Simulation summary

We ran r²SCAN+D3(BJ) on InAl3S4F4 (space group P3m1, no. 156) and found that its bulk modulus K is 37 GPa.